- the gas-phase dissociative ionization e⁻ + SO2H2 → HSO2⁺ (rearranged) + H + 2 e⁻: r2SCAN-D4//ωB97X-D3(BJ) (remark: not checked against measurements) 0 K thermochemical threshold energy 10.94 eV
- gas-phase ion-pair formation e⁻ + MoCl3(NCMe)2 → MoCl2(NCMe)2⁺ + Cl⁻ + e⁻, NCMe: acetonitrile: r2SCAN-D4//ωB97X-D3(BJ) (remark: not checked against measurements) 0 K thermochemical threshold energy 6.02 eV
- the gas-phase ion-pair formation e⁻ + ZnEtPh → ZnPh⁻ + C2H5⁺ + e⁻: B2GP-PLYP-D3(BJ)//ωB97X-D3(BJ) (remark: not checked against measurements) 0 K thermochemical threshold energy 9.78 eV
- the gas-phase dissociative ionization e⁻ + TaCl5(NMe3) → TaCl5⁺ + NMe3 + 2 e⁻: r2SCAN-D4//ωB97X-D3(BJ) (remark: not checked against measurements) 0 K thermochemical threshold energy 11.06 eV